Relaxed structures from a DFT study of these cases:
- C on Si's site with added F near the interface of nitrided SiO2 on the polar faces of 4H-SiC
- C on Si's site near the interface of nitrided SiO2 on the polar faces of 4H-SiC

They can include metastable forms and reference structures, such as a clean host or a free molecule. Learned potentials proposed many of the starting structures, and made any amorphous part.

A periodic cell (C84FH3N13O62Si121, net moment 1 μB), relaxed in r2SCAN:
284
Lattice="11.0972 0 0 -0.4268 11.089 0 -0.4669 -0.38 26.8402" pbc="T T T"
C 7.96 0.659 0.532
C 2.015 2.016 0.711
C 3.274 7.24 0.701
C 0.196 7.896 0.695
C 10.117 2.896 0.798
C 6.327 6.468 0.768
N 4.987 1.334 0.93
C 1.204 5.013 0.874
N 8.353 8.736 0.883
N 5.383 9.517 0.866
N 2.436 10.196 0.929
N 10.524 10.92 0.881
N 7.086 3.565 0.992
N 4.183 4.239 0.987
N 9.239 5.777 1.021
Si 7.08 9.959 1.246
Si 1.563 0.272 1.34
Si 9.703 1.085 1.287
Si 5.011 7.805 1.289
Si 1.982 8.499 1.333
Si 10.026 9.237 1.285
Si 6.662 1.86 1.359
Si 3.741 2.544 1.374
Si 0.752 3.287 1.429
Si 2.932 5.466 1.441
Si 8.034 7.027 1.413
Si 4.119 10.711 1.361
Si 8.771 4.09 1.452
Si 5.831 4.73 1.456
Si -0.171 6.195 1.488
C 1.56 0.319 3.223
C 9.644 1.077 3.178
C 4.975 7.726 3.207
C 1.981 8.443 3.225
C 10.101 9.18 3.195
C 7.1 9.98 3.176
C 6.684 1.815 3.253
C 3.692 2.548 3.273
C 0.736 3.275 3.294
C 8.833 4.04 3.323
C 5.843 4.779 3.326
C 2.868 5.511 3.314
C -0.13 6.222 3.346
C 7.963 7.005 3.287
C 4.119 10.691 3.251
Si 0.26 1.534 3.825
Si 0.698 9.676 3.843
Si 8.81 10.431 3.823
Si 6.254 0.098 3.878
Si 3.26 0.828 3.892
Si 8.386 2.305 3.887
Si 5.398 3.043 3.928
Si 2.433 3.775 3.942
Si 7.551 5.276 3.941
Si 4.57 6.017 3.921
Si 1.581 6.739 3.92
Si 9.675 7.48 3.909
Si 6.682 8.249 3.861
Si 3.693 8.965 3.865
Si 10.559 4.485 3.978
C 0.233 1.476 5.667
C 0.693 9.652 5.727
C 8.794 10.412 5.726
C 6.249 0.108 5.781
C 3.241 0.84 5.794
C 8.389 2.307 5.779
C 5.395 3.054 5.832
C 2.437 3.786 5.844
C 7.566 5.269 5.823
C 4.57 6.027 5.812
C 1.587 6.757 5.813
C 9.676 7.47 5.793
C 6.678 8.237 5.77
C 3.695 8.98 5.776
C 10.614 4.45 5.892
Si 1.51 0.283 6.313
Si 9.639 1.037 6.353
Si 6.686 1.832 6.422
Si 8.865 4.025 6.429
Si 5.849 4.79 6.439
Si 2.863 5.537 6.434
Si -0.116 6.258 6.433
Si 7.968 7.004 6.421
Si 4.979 7.761 6.417
Si 1.989 8.493 6.414
Si 10.085 9.206 6.388
Si 7.094 9.959 6.399
Si 4.111 10.718 6.41
Si 3.683 2.559 6.486
Si 0.824 3.04 6.472
C 1.369 0.429 8.148
C 9.574 1.021 8.231
C 1.149 2.019 8.245
C 6.681 1.878 8.311
C 8.936 4.034 8.298
C 5.872 4.828 8.326
C 2.913 5.657 8.32
C -0.141 6.477 8.309
C 7.977 7.025 8.316
C 4.997 7.81 8.31
C 1.979 8.612 8.316
C 10.046 9.269 8.283
C 7.078 9.982 8.297
C 4.103 10.782 8.308
C 3.654 2.644 8.412
F 0.618 4.181 8.371
Si 10.876 -0.125 8.89
Si 7.923 0.615 8.926
Si 10.197 2.624 8.858
Si 7.182 3.593 8.939
Si 9.302 5.811 8.94
Si 8.374 8.767 8.935
Si 5.386 9.529 8.945
Si 2.36 10.384 8.912
Si 4.98 1.411 8.963
Si 4.159 4.382 8.989
Si 1.241 5.518 9.017
Si 6.275 6.561 8.95
Si 3.309 7.39 8.963
Si 0.255 8.149 8.951
C 2.311 2.386 9.097
C 2.143 2.216 10.602
C 10.146 2.862 10.689
C -0.104 -0.047 10.802
C 8 0.671 10.826
C 5.017 1.418 10.85
C 7.168 3.635 10.834
C 1.2 5.226 10.798
C 9.298 5.841 10.843
C 6.292 6.595 10.848
C 8.42 8.82 10.832
C 5.418 9.537 10.847
C 2.426 10.31 10.829
C 4.182 4.409 10.887
C 3.295 7.352 10.872
C 0.284 8.095 10.864
Si 0.79 3.407 11.1
Si 1.609 0.485 11.423
Si 9.73 1.183 11.426
Si 6.724 1.914 11.448
Si 8.903 4.095 11.418
Si 8.008 7.091 11.441
Si 3.752 2.676 11.475
Si 5.902 4.874 11.492
Si 2.888 5.624 11.53
Si -0.115 6.361 11.52
Si 5.005 7.81 11.504
Si 1.991 8.58 11.481
Si 10.123 9.344 11.476
Si 7.128 10.042 11.456
Si 4.145 10.784 11.457
C 0.782 3.38 12.834
C 9.746 1.221 13.326
C 6.707 1.931 13.316
C 8.934 4.092 13.343
C 8.019 7.106 13.307
C 7.125 10.057 13.344
C 4.149 10.765 13.348
C 3.713 2.668 13.375
C 5.935 4.881 13.409
C 4.988 7.776 13.429
C 1.984 8.553 13.369
C 10.124 9.37 13.386
C 1.61 0.485 13.452
C 2.854 5.568 13.452
C -0.108 6.314 13.457
Si 6.269 0.208 13.947
Si 0.383 1.895 13.864
Si 8.431 2.406 13.927
Si 2.239 3.793 13.883
Si -0.343 4.431 13.873
Si 7.696 5.375 13.926
Si 3.7 9.042 13.934
Si 8.819 10.607 13.946
Si 3.347 0.943 13.995
Si 5.449 3.176 13.999
Si 9.692 7.641 13.966
Si 6.72 8.313 13.981
Si 4.583 6.017 14.077
Si 1.589 6.8 14.093
Si 0.732 9.812 14.058
C 0.753 3.353 15.162
O 7.993 5.49 15.54
H 6.736 8.304 15.462
O 3.642 1.015 15.625
O 8.406 2.237 15.568
O 3.502 9.011 15.559
O 8.567 10.79 15.582
N 6.31 0.453 15.692
O 4.579 5.726 15.717
N 9.519 7.832 15.676
N 5.388 3.142 15.76
N 0.746 9.499 15.814
N 1.657 6.869 15.87
Si 7.933 0.802 16.198
Si 5.061 1.502 16.296
H 0.725 3.327 16.25
Si 2.147 8.515 16.3
Si 9.018 6.367 16.435
Si 5.032 4.53 16.745
O 10.396 5.501 16.697
Si -0.609 8.838 16.699
Si 0.638 6.323 17.184
O 6.16 5.189 17.716
O 0.048 7.75 17.727
O 7.922 0.905 17.778
O 3.936 3.968 17.846
O 8.256 6.801 17.763
O 2.596 8.506 17.83
O 9.759 9.745 17.825
O 4.905 1.546 17.913
Si 6.905 6.37 18.526
O 1.182 5.71 18.606
O 5.98 7.693 18.681
O 0.317 0.677 18.83
Si 4.013 2.624 18.768
O 2.531 2.031 19.006
Si 10.027 10.511 19.219
Si 7.635 0.415 19.283
O 6.056 10.354 19.328
Si 2.488 8.894 19.381
O 2.113 10.465 19.435
Si 1.741 0.776 19.604
Si 5.561 8.849 19.739
O 9.027 -0.186 19.8
O 7.458 5.824 19.936
Si 0.7 6.406 20.034
O 3.973 8.787 19.997
O 7.41 1.76 20.146
O 10.159 6.234 20.125
O 1.451 7.867 20.104
O 4.66 2.84 20.224
O -0.368 9.826 20.55
Si 8.822 5.534 20.76
O 8.939 3.905 20.881
O 6.253 8.439 21.135
O 1.4 0.89 21.199
Si 7.932 2.719 21.357
O 1.208 5.665 21.388
Si 5.143 2.617 21.748
Si 0.209 10.675 21.833
O 6.562 3.382 21.938
O 5.44 1.065 22.136
O 8.574 6.15 22.224
O 7.595 10.421 22.153
O 8.668 1.829 22.499
Si 6.61 9.197 22.5
O 10.523 0.018 22.788
O 3.989 3.1 22.755
O 1.265 9.89 22.782
Si 8.969 0.317 23.003
Si 1.296 5.766 22.995
O 5.302 9.796 23.229
Si 5.272 0.225 23.512
O 1.831 4.35 23.529
Si 7.726 6.606 23.5
O 2.349 6.901 23.452
O 7.332 8.159 23.464
O 6.395 5.698 23.671
O -0.1 6.097 23.732
O 3.711 0.212 23.846
Si 3.179 3.641 24.035
Si 2.036 10.337 24.145
O 8.606 -0.009 24.565
O 4.59 7.298 24.713
O 6.123 0.852 24.761
O 4.192 4.661 24.778
Si 5.293 5.839 24.836
O 8.635 6.517 24.813
Si 2.991 7.503 24.799
O 2.576 9.042 24.921
O 1.503 0.108 25.113
O 2.635 2.515 25.064
Si 10.121 6.016 25.093
O -0.067 2.128 25.207
O 8.251 2.341 25.351
Si 7.578 0.839 25.506
O 9.967 4.435 25.456
Si 1.414 1.626 25.675
Si 9.719 2.878 25.822
O 2.518 6.674 26.12
O -0.287 7.093 26.128
O 6.122 5.817 26.218
H 0.781 4.651 26.624

A periodic cell (C84FH3N13O62Si121, charge -1), relaxed in r2SCAN:
284
Lattice="11.0972 0 0 -0.4268 11.089 0 -0.4669 -0.38 26.8402" pbc="T T T"
C 7.982 0.697 0.546
C 2.025 2.056 0.71
C 3.285 7.286 0.698
C 0.206 7.943 0.693
C 10.127 2.934 0.797
C 6.339 6.51 0.759
N 5.004 1.374 0.921
C 1.213 5.054 0.862
N 8.374 8.78 0.89
N 5.405 9.561 0.86
N 2.448 10.246 0.933
N 10.54 10.965 0.894
N 7.095 3.602 0.971
N 4.192 4.28 0.969
N 9.248 5.818 1.004
Si 9.726 1.129 1.313
Si 5.027 7.85 1.285
Si 1.992 8.55 1.338
Si 10.045 9.284 1.306
Si 7.102 10.001 1.261
Si 1.574 0.319 1.36
Si 6.677 1.899 1.361
Si 3.757 2.585 1.367
Si 0.762 3.329 1.429
Si 8.776 4.13 1.441
Si 5.841 4.769 1.442
Si 2.942 5.51 1.43
Si 8.048 7.07 1.412
Si 4.138 10.753 1.362
Si -0.162 6.243 1.473
C 1.574 0.374 3.24
C 9.678 1.128 3.212
C 6.704 1.853 3.249
C 4.994 7.77 3.193
C 1.988 8.499 3.229
C 10.126 9.235 3.217
C 7.126 10.024 3.185
C 4.141 10.727 3.244
C 3.708 2.586 3.256
C 0.744 3.328 3.29
C 8.833 4.082 3.305
C 5.856 4.817 3.303
C 2.88 5.562 3.292
C -0.124 6.279 3.318
C 7.979 7.05 3.282
Si 6.273 0.135 3.883
Si 3.282 0.861 3.887
Si 0.297 1.597 3.883
Si 8.403 2.348 3.898
Si 5.414 3.082 3.915
Si 2.451 3.824 3.92
Si 10.552 4.551 3.94
Si 7.556 5.32 3.932
Si 4.588 6.059 3.901
Si 1.584 6.788 3.905
Si 9.69 7.532 3.916
Si 6.699 8.292 3.865
Si 3.709 9 3.866
Si 0.721 9.744 3.887
Si 8.835 10.481 3.851
C 6.272 0.132 5.78
C 3.284 0.859 5.766
C 0.293 1.596 5.761
C 8.404 2.345 5.787
C 5.409 3.082 5.809
C 2.446 3.836 5.794
C 10.559 4.553 5.822
C 7.558 5.314 5.808
C 4.593 6.063 5.771
C 1.576 6.804 5.778
C 9.691 7.531 5.798
C 6.697 8.278 5.768
C 3.71 8.996 5.77
C 0.727 9.754 5.792
C 8.833 10.474 5.753
Si 1.586 0.4 6.423
Si 9.685 1.104 6.394
Si 6.694 1.856 6.424
Si 3.689 2.574 6.434
Si 0.751 3.303 6.431
Si 8.839 4.077 6.419
Si 5.844 4.815 6.434
Si 2.88 5.592 6.387
Si -0.12 6.294 6.427
Si 7.98 7.042 6.425
Si 4.998 7.777 6.418
Si 2.002 8.519 6.425
Si 10.119 9.257 6.418
Si 7.126 9.994 6.408
Si 4.136 10.721 6.411
C 2.906 5.687 8.2
C 1.624 0.527 8.336
C 9.666 1.089 8.271
C 6.676 1.862 8.308
C 3.582 2.474 8.299
C 0.801 3.171 8.297
C 8.849 4.075 8.287
C 5.835 4.799 8.311
C -0.119 6.285 8.295
C 7.984 7.039 8.315
C 5.01 7.784 8.308
C 1.992 8.559 8.319
C 10.137 9.274 8.307
C 7.127 9.992 8.3
C 4.146 10.704 8.305
Si -0.105 -0.072 8.939
Si 7.967 0.626 8.933
Si 4.948 1.348 8.928
C 2.018 1.998 8.86
Si 10.121 2.802 8.863
Si 7.126 3.591 8.938
Si 1.236 5.054 8.919
Si 9.284 5.799 8.936
Si 6.265 6.529 8.947
Si 3.292 7.319 8.933
Si 8.418 8.776 8.94
Si 5.426 9.488 8.944
Si 4.067 4.314 8.963
Si 0.296 8.012 8.954
Si 2.427 10.279 8.956
F 2.493 4 9.601
C 2.008 2.033 10.565
C 10.074 2.833 10.714
C -0.128 -0.095 10.839
C 7.981 0.634 10.831
C 4.99 1.357 10.825
C 7.147 3.598 10.836
C 1.093 5.181 10.819
C 9.253 5.812 10.843
C 6.278 6.554 10.848
C 8.41 8.785 10.836
C 5.413 9.485 10.847
C 4.232 4.359 10.927
C 3.277 7.281 10.857
C 0.267 8.04 10.868
C 2.425 10.225 10.863
Si 0.731 3.337 11.105
Si 1.583 0.395 11.448
Si 9.701 1.15 11.434
Si 6.692 1.876 11.434
Si 3.697 2.604 11.411
Si 8.868 4.066 11.431
Si 7.982 7.056 11.441
Si 5.901 4.833 11.515
Si 2.842 5.551 11.508
Si -0.157 6.314 11.519
Si 4.98 7.752 11.489
Si 1.981 8.497 11.483
Si 10.109 9.293 11.475
Si 7.114 10.003 11.454
Si 4.137 10.726 11.458
C 0.756 3.302 12.842
C 9.721 1.173 13.338
C 6.68 1.887 13.31
C 3.681 2.603 13.348
C 7.998 7.065 13.315
C 7.107 10.013 13.347
C 8.908 4.053 13.357
C 5.927 4.841 13.431
C 4.966 7.726 13.421
C 1.966 8.489 13.378
C 10.107 9.318 13.393
C 4.135 10.713 13.352
C 1.591 0.42 13.468
C 2.828 5.511 13.454
C -0.14 6.264 13.475
Si 6.25 0.164 13.943
Si 0.361 1.835 13.882
Si 8.405 2.364 13.923
Si 2.217 3.733 13.873
Si -0.362 4.376 13.872
Si 7.676 5.335 13.943
Si 3.683 8.987 13.93
Si 8.8 10.56 13.948
Si 3.328 0.89 13.991
Si 5.416 3.13 13.978
Si 9.672 7.592 13.973
Si 6.695 8.268 13.977
Si 4.557 5.969 14.068
Si 1.565 6.738 14.094
Si 0.716 9.753 14.059
C 0.734 3.301 15.172
H 6.706 8.266 15.459
O 3.624 0.968 15.626
O 8.377 2.2 15.569
O 7.977 5.457 15.559
O 3.492 8.958 15.559
O 8.546 10.746 15.589
N 6.29 0.413 15.695
N 5.352 3.105 15.75
O 4.559 5.699 15.719
N 9.504 7.794 15.69
N 0.736 9.452 15.822
N 1.638 6.82 15.881
Si 7.912 0.762 16.191
Si 5.04 1.465 16.287
H 0.709 3.286 16.261
Si 2.135 8.465 16.295
Si 9.001 6.333 16.447
Si 5.013 4.499 16.732
O 10.372 5.462 16.731
Si -0.618 8.797 16.704
Si 0.621 6.284 17.191
O 6.136 5.159 17.72
O 0.034 7.712 17.742
O 7.911 0.874 17.775
O 3.92 3.943 17.845
O 8.232 6.777 17.773
O 2.586 8.47 17.829
O 9.759 9.711 17.835
O 4.889 1.516 17.91
Si 6.88 6.341 18.526
O 1.173 5.682 18.62
O 5.955 7.666 18.697
O 0.291 0.664 18.836
Si 4 2.599 18.757
O 2.514 2.013 18.997
Si 10.013 10.487 19.222
Si 7.622 0.391 19.277
O 6.038 10.336 19.331
Si 2.47 8.875 19.371
O 2.089 10.447 19.419
Si 1.723 0.76 19.593
Si 5.54 8.832 19.743
O 9.009 -0.218 19.801
O 7.435 5.805 19.943
Si 0.685 6.395 20.031
O 3.951 8.779 20.001
O 7.405 1.739 20.141
O 10.143 6.225 20.124
O 1.434 7.856 20.107
O 4.642 2.811 20.219
O -0.379 9.818 20.562
Si 8.807 5.522 20.754
O 8.932 3.892 20.869
O 6.228 8.438 21.146
O 1.396 0.883 21.191
Si 7.922 2.708 21.344
O 1.191 5.665 21.393
Si 5.134 2.616 21.742
Si 0.203 10.675 21.835
O 6.554 3.383 21.916
O 5.443 1.071 22.151
O 8.572 6.136 22.222
O 7.59 10.42 22.158
O 8.657 1.829 22.494
Si 6.601 9.2 22.505
O 3.986 3.116 22.749
O 10.518 0.025 22.788
O 1.264 9.905 22.79
Si 8.963 0.32 23.006
Si 1.291 5.785 22.997
O 5.304 9.807 23.249
O 2.343 6.925 23.444
Si 5.279 0.238 23.53
O 1.833 4.372 23.536
Si 7.727 6.606 23.495
O 7.333 8.159 23.456
O 6.395 5.7 23.665
O -0.101 6.123 23.735
O 3.715 0.231 23.854
Si 3.182 3.659 24.033
Si 2.036 10.36 24.15
O 8.607 0.001 24.57
O 4.589 7.314 24.684
O 6.134 0.867 24.774
O 4.196 4.678 24.774
Si 5.295 5.859 24.83
O 8.634 6.53 24.81
Si 2.993 7.525 24.79
O 2.582 9.064 24.92
O 1.503 0.131 25.113
O 2.642 2.53 25.058
Si 10.123 6.045 25.1
O -0.059 2.154 25.203
O 8.268 2.359 25.342
Si 7.594 0.86 25.52
O 9.976 4.461 25.453
Si 1.419 1.65 25.68
Si 9.73 2.904 25.824
O 2.526 6.706 26.116
O -0.291 7.141 26.119
O 6.127 5.86 26.206
H 0.79 4.68 26.612

A periodic cell (C84FH3N13O62Si121, charge -1), relaxed in r2SCAN:
284
Lattice="11.0972 0 0 -0.4268 11.089 0 -0.4669 -0.38 26.8402" pbc="T T T"
C 7.961 0.663 0.534
C 2.016 2.02 0.712
C 3.275 7.245 0.705
C 0.197 7.901 0.698
C 10.117 2.9 0.799
C 6.326 6.473 0.77
N 4.987 1.338 0.929
C 1.203 5.017 0.873
N 8.354 8.74 0.884
N 5.384 9.521 0.866
N 2.437 10.2 0.928
N 10.525 10.924 0.881
N 7.085 3.569 0.986
N 4.183 4.243 0.985
N 9.239 5.781 1.017
Si 1.564 0.276 1.348
Si 9.706 1.089 1.294
Si 5.012 7.81 1.298
Si 1.983 8.504 1.34
Si 10.027 9.242 1.293
Si 7.082 9.962 1.254
Si 6.661 1.865 1.365
Si 3.743 2.549 1.382
Si 0.753 3.292 1.435
Si 2.932 5.47 1.447
Si 8.035 7.031 1.419
Si 4.12 10.715 1.368
Si 8.77 4.094 1.455
Si 5.831 4.734 1.459
Si -0.171 6.201 1.491
C 1.562 0.324 3.224
C 9.646 1.082 3.181
C 4.976 7.73 3.209
C 1.982 8.448 3.227
C 10.104 9.186 3.197
C 7.102 9.984 3.179
C 6.685 1.819 3.253
C 3.692 2.551 3.274
C 0.736 3.279 3.294
C 8.83 4.044 3.319
C 5.844 4.783 3.323
C 2.869 5.515 3.314
C -0.13 6.228 3.343
C 7.965 7.01 3.288
C 4.12 10.695 3.252
Si 0.263 1.54 3.836
Si 8.812 10.436 3.831
Si 6.255 0.102 3.885
Si 3.261 0.832 3.901
Si 8.387 2.31 3.894
Si 5.399 3.048 3.934
Si 7.551 5.28 3.947
Si 4.571 6.019 3.926
Si 1.58 6.743 3.926
Si 9.677 7.485 3.916
Si 6.684 8.253 3.868
Si 3.694 8.969 3.873
Si 0.701 9.684 3.854
Si 2.433 3.778 3.951
Si 10.556 4.491 3.979
C 0.238 1.481 5.674
C 0.698 9.663 5.734
C 8.798 10.417 5.73
C 6.252 0.111 5.782
C 3.245 0.843 5.793
C 8.391 2.309 5.779
C 5.399 3.059 5.83
C 2.438 3.788 5.843
C 7.565 5.274 5.824
C 4.574 6.029 5.809
C 1.587 6.761 5.81
C 9.68 7.477 5.795
C 6.68 8.241 5.772
C 3.697 8.982 5.777
C 10.607 4.458 5.875
Si 1.518 0.296 6.337
Si 9.644 1.043 6.361
Si 6.687 1.836 6.429
Si 8.866 4.03 6.435
Si 2.866 5.54 6.434
Si -0.115 6.261 6.446
Si 7.971 7.007 6.427
Si 4.98 7.761 6.423
Si 1.99 8.496 6.421
Si 10.091 9.212 6.398
Si 7.097 9.962 6.404
Si 4.112 10.721 6.418
Si 3.69 2.561 6.502
Si 0.824 3.05 6.489
Si 5.849 4.792 6.452
C 1.395 0.464 8.171
C 9.583 1.022 8.235
C 6.683 1.875 8.313
C 1.159 2.073 8.271
C 8.923 4.032 8.3
F 0.446 4.22 8.261
C 5.866 4.83 8.332
C 2.915 5.658 8.302
C -0.12 6.469 8.323
C 7.981 7.031 8.318
C 5 7.805 8.312
C 1.983 8.617 8.317
C 10.06 9.273 8.289
C 7.084 9.983 8.299
C 4.112 10.77 8.311
C 3.664 2.637 8.397
Si 10.898 -0.116 8.89
Si 7.929 0.619 8.926
Si 10.219 2.63 8.856
Si 7.174 3.596 8.935
Si 9.31 5.812 8.936
Si 6.275 6.554 8.948
Si 8.384 8.77 8.935
Si 5.39 9.522 8.945
Si 2.365 10.393 8.915
Si 4.967 1.411 8.951
Si 4.117 4.351 8.979
Si 1.265 5.406 9.012
Si 3.302 7.38 8.954
Si 0.268 8.136 8.953
C 2.267 2.637 9.118
C 2.146 2.215 10.627
C 10.159 2.864 10.689
C -0.095 -0.049 10.804
C 8.006 0.669 10.827
C 5.017 1.414 10.846
C 7.171 3.63 10.834
C 1.198 5.21 10.806
C 9.3 5.839 10.842
C 6.296 6.59 10.848
C 8.426 8.817 10.833
C 5.423 9.531 10.849
C 2.436 10.291 10.832
C 4.183 4.399 10.882
C 3.298 7.339 10.867
C 0.289 8.09 10.867
Si 0.82 3.395 11.107
Si 1.631 0.489 11.409
Si 9.741 1.185 11.42
Si 6.722 1.91 11.44
Si 8.909 4.09 11.411
Si 8.011 7.086 11.437
Si 3.741 2.668 11.473
Si 5.898 4.867 11.482
Si 2.888 5.609 11.519
Si -0.109 6.354 11.512
Si 5.006 7.802 11.496
Si 1.997 8.569 11.476
Si 10.132 9.344 11.472
Si 7.133 10.04 11.452
Si 4.148 10.781 11.451
C 0.765 3.378 12.846
C 9.745 1.216 13.326
C 6.706 1.927 13.315
C 8.93 4.089 13.344
C 8.02 7.102 13.307
C 7.126 10.052 13.344
C 4.149 10.76 13.349
C 3.712 2.664 13.383
C 5.933 4.877 13.407
C 4.987 7.771 13.426
C 1.985 8.546 13.372
C 10.126 9.366 13.387
C 1.609 0.479 13.465
C 2.851 5.561 13.45
C -0.112 6.309 13.46
Si 6.269 0.203 13.941
Si 0.381 1.889 13.872
Si 8.43 2.402 13.92
Si 2.232 3.786 13.884
Si -0.348 4.426 13.88
Si 7.693 5.37 13.921
Si 3.701 9.036 13.931
Si 8.821 10.604 13.941
Si 3.345 0.939 13.995
Si 5.446 3.171 13.993
Si 9.694 7.636 13.96
Si 6.719 8.308 13.975
Si 4.58 6.011 14.069
Si 1.587 6.791 14.085
Si 0.734 9.811 14.055
C 0.749 3.351 15.176
O 7.987 5.488 15.541
H 6.736 8.3 15.458
O 3.646 1.007 15.63
O 8.406 2.235 15.566
O 3.506 9 15.56
O 8.57 10.785 15.582
N 6.313 0.447 15.692
O 4.579 5.723 15.716
N 9.522 7.827 15.677
N 5.393 3.137 15.761
N 0.75 9.491 15.818
N 1.653 6.86 15.871
Si 7.935 0.798 16.188
Si 5.065 1.497 16.29
H 0.726 3.326 16.265
Si 2.148 8.504 16.293
Si 9.013 6.365 16.43
Si 5.031 4.525 16.736
O 10.386 5.497 16.713
Si -0.605 8.83 16.696
Si 0.634 6.317 17.18
O 6.152 5.185 17.721
O 0.047 7.744 17.734
O 7.928 0.903 17.773
O 3.934 3.965 17.844
O 8.249 6.802 17.76
O 2.599 8.493 17.827
O 9.763 9.738 17.827
O 4.91 1.542 17.913
Si 6.899 6.369 18.52
O 1.179 5.706 18.608
O 5.972 7.691 18.682
O 0.308 0.681 18.834
Si 4.013 2.62 18.758
O 2.53 2.027 18.999
Si 10.023 10.507 19.216
Si 7.634 0.413 19.273
O 6.053 10.355 19.325
Si 2.485 8.89 19.371
O 2.103 10.46 19.421
Si 1.738 0.774 19.595
Si 5.556 8.85 19.735
O 9.022 -0.192 19.798
O 7.452 5.829 19.935
Si 0.697 6.407 20.028
O 3.968 8.794 19.997
O 7.409 1.757 20.141
O 10.154 6.237 20.126
O 1.45 7.867 20.105
O 4.652 2.834 20.221
O -0.372 9.828 20.552
Si 8.816 5.535 20.755
O 8.934 3.905 20.873
O 6.248 8.443 21.133
O 1.405 0.889 21.194
Si 7.927 2.718 21.35
O 1.201 5.669 21.387
Si 5.138 2.616 21.743
Si 0.208 10.679 21.831
O 6.557 3.384 21.928
O 5.441 1.066 22.137
O 8.571 6.144 22.223
O 7.598 10.419 22.152
O 8.662 1.831 22.494
Si 6.61 9.198 22.498
O 10.523 0.029 22.784
O 3.986 3.1 22.752
O 1.262 9.895 22.782
Si 8.967 0.321 23.003
Si 1.29 5.77 22.995
O 5.305 9.8 23.23
Si 5.274 0.228 23.515
O 1.831 4.354 23.524
Si 7.725 6.603 23.5
O 2.34 6.907 23.452
O 7.331 8.157 23.457
O 6.395 5.696 23.671
O -0.105 6.097 23.732
O 3.712 0.215 23.842
Si 3.178 3.643 24.033
Si 2.035 10.343 24.145
O 8.604 -0.008 24.563
O 4.587 7.3 24.692
O 6.126 0.856 24.76
O 4.191 4.663 24.772
Si 5.291 5.843 24.836
O 8.635 6.521 24.812
Si 2.99 7.506 24.798
O 2.578 9.046 24.916
O 1.502 0.113 25.109
O 2.633 2.517 25.059
Si 10.12 6.018 25.099
O -0.066 2.132 25.206
O 8.255 2.34 25.347
Si 7.581 0.84 25.514
O 9.964 4.436 25.452
Si 1.413 1.63 25.681
Si 9.72 2.88 25.828
O 2.526 6.678 26.12
O -0.287 7.099 26.125
O 6.116 5.83 26.215
H 0.783 4.654 26.624
